compound	method	r(W···F) of the scissile bond in the transition structure [Å]	imaginary frequency of the transition state (magnitude, rigid slab) [1/cm]	q_ads(TS), net Bader charge [e]	E_ZPE(TS) − E_ZPE(IS) [eV]
dissociation of adsorbed WOF₂ into adsorbed WOF and F on W(110)	rev-vdW-DF2	2.78	79	-1.06	-0.01